{"formula": "K2SCl4Br2", "sg": "I4/mmm", "xc": "PBEsol", "formation energy [eV/atom]": -1.03}
{"formula": "HfScRu", "sg": "Pmmm", "xc": "r²SCAN", "formation energy [eV/atom]": -0.48}